{"formula": "tetragonal Pt6CuSb", "sg": "P4/mmm, tetragonal", "xc": "r2SCAN", "imaginary part of the interband dielectric function at 3 eV": 18, "imaginary part of the interband dielectric function at 5 eV": 6.2}
{"formula": "cubic TiV3", "sg": "Fm-3m, cubic", "xc": "r2SCAN", "ΔHf [eV/atom]": 0.0}
{"formula": "BaHo2Te4", "sg": "Pnma", "xc": "r2SCAN+rVV10", "energy separation between the two highest valence bands [eV]": 0.07}
{"formula": "In3AlO6", "sg": "R-3", "xc": "r2SCAN", "electric field gradient Vzz at In [×10²¹ V/m²]": -5.26, "asymmetry parameter of the electric field gradient at In": 0.49, "In NQCC (absolute value) [MHz]": 98.2, "maximum indium nuclear quadrupole resonance (NQR) frequency [MHz]": 16.0}
{"formula": "Ti7S12", "sg": "P-1", "xc": "r2SCAN", "C24 [GPa]": 0.3, "C25 [GPa]": -0.5, "C26 [GPa]": -0.3, "C34 [GPa]": -0.4, "C35 [GPa]": 0.3, "C36 [GPa]": -0.4}
{"formula": "rhombohedral Zn4TlP3", "sg": "R-3m, rhombohedral", "xc": "r2SCAN", "imaginary part of the interband dielectric function at 0.5 eV": 0.69, "imaginary part of the interband dielectric function at 0.75 eV": 0.30, "imaginary part of the interband dielectric function at 1 eV": 0.48, "imaginary part of the interband dielectric function at 1.25 eV": 0.94, "imaginary part of the interband dielectric function at 1.5 eV": 1.6, "imaginary part of the interband dielectric function at 2 eV": 3.1}
{"formula": "trigonal ytterbium oxide selenide", "sg": "P-3m1, trigonal", "xc": "HSE06", "maximum absolute site-projected moment within Yb spheres [Bohr magnetons]": 0.98, "experimental value": "ordered moment 1.6 μB (for Yb, 1.5 K)"}
{"formula": "orthorhombic ZrAuSb2", "sg": "Amm2, orthorhombic", "case": "121Sb Mössbauer spectrum", "xc": "r2SCAN", "site-averaged isomer shift δIS (rel. to InSb) [mm/s]": -0.56}
{"formula": "CoCr3P6Te2O24", "sg": "P1", "xc": "HSE06", "calculated bandgap energy [eV]": 2.1}
{"formula": "monoclinic Ba8Rh3Ag2", "sg": "C2/m, monoclinic", "xc": "r2SCAN", "partial DOS of Ba 5d states at EF per eV and Ba atom": 0.52, "partial DOS of Rh 4d states at EF per eV and Rh atom": 0.13, "partial DOS of Ag 4d states at EF per eV and Ag atom": 0.009}
{"formula": "orthorhombic Cs5BiO", "sg": "Immm, orthorhombic", "xc": "r2SCAN+rVV10", "electron effective mass along b [mₑ]": 0.21, "electron effective mass along c [mₑ]": 0.22, "electron effective mass along the a axis [mₑ]": 0.23}
{"formula": "trigonal Cs3Pb2Cl9", "sg": "P-3m1, trigonal", "xc": "r2SCAN+rVV10", "mean Bader charge on cesium atoms [e]": 0.88, "mean Bader charge on lead atoms [e]": 1.47, "mean Bader charge on chlorine atoms [e]": -0.62}
{"formula": "orthorhombic CrCoAs2", "sg": "Pmn2_1, orthorhombic", "xc": "r2SCAN", "C11 [GPa]": 161, "C12 [GPa]": 76.6, "C13 [GPa]": 34.8, "C22 [GPa]": 205, "C23 [GPa]": 81.6, "C33 [GPa]": 152}
{"formula": "monoclinic C10H11ClO3", "sg": "Cc, monoclinic", "xc": "r2SCAN+rVV10", "cell volume per atom [Å3/atom]": 9}
{"formula": "orthorhombic BaZnZr2N4", "sg": "Cmcm, orthorhombic", "xc": "r2SCAN", "nearest-neighbour bond length d(Zn–N) [Å]": 1.97, "nearest-neighbour bond length d(Zr–N) [Å]": 2.12, "nearest-neighbour bond length d(Ba–N) [Å]": 2.66}
{"formula": "monoclinic Zr6P2O", "sg": "C2/m, monoclinic", "xc": "r2SCAN", "cell volume per atom [Å3/atom]": 18}
{"formula": "CaCuAl3", "sg": "I4mm", "xc": "r2SCAN", "average interband contribution to Im(ε) in the 800–2500 nm range": 22}
{"formula": "monoclinic Ba2CuCr2F14", "sg": "C2/c, monoclinic", "xc": "r2SCAN+U", "ΔHf [eV/atom]": -3.1}
{"formula": "tetragonal Ba2Ag3SnSb4", "sg": "P-4m2, tetragonal", "xc": "r2SCAN+rVV10", "electric field gradient Vzz at Ba [×10²¹ V/m²]": 0.70, "asymmetry parameter of the electric field gradient at Ba": 0.06, "Ba NQCC (absolute value) [MHz]": 4.00, "maximum barium nuclear quadrupole resonance (NQR) frequency [MHz]": 2.00, "electric field gradient Vzz at Sn [×10²¹ V/m²]": -16.8, "asymmetry parameter of the electric field gradient at Sn": 0.00}
{"formula": "orthorhombic Ag7Zn5In", "sg": "Imm2, orthorhombic", "xc": "r2SCAN", "imaginary part of the interband dielectric function at 3 eV": 6.5, "imaginary part of the interband dielectric function at 5 eV": 3.0}
{"formula": "monoclinic LiSnF5", "sg": "C2/c, monoclinic", "xc": "r2SCAN", "r2SCAN band gap without spin-orbit coupling [eV]": 5.78}
{"formula": "triclinic C12H30N2O14", "sg": "P-1, triclinic", "xc": "r2SCAN+rVV10", "C44 [GPa]": 5.2, "C55 [GPa]": 5.2, "C66 [GPa]": 6.8, "C14 [GPa]": -1.7, "C15 [GPa]": -0.9, "C16 [GPa]": 0.6}
{"formula": "tetragonal SrAlSi", "sg": "I4_1md, tetragonal", "xc": "r2SCAN", "electric field gradient Vzz at Sr [×10²¹ V/m²]": -0.67, "asymmetry parameter of the electric field gradient at Sr": 0.11, "Sr NQCC (absolute value) [MHz]": 4.95, "maximum strontium nuclear quadrupole resonance (NQR) frequency [MHz]": 0.824, "electric field gradient Vzz at Al [×10²¹ V/m²]": -0.70, "asymmetry parameter of the electric field gradient at Al": 0.92}
{"formula": "Li-exchanged natrolite (Li2Al2Si3O10·2H2O)", "xc": "r2SCAN", "ΔHf [eV/atom]": -2.5}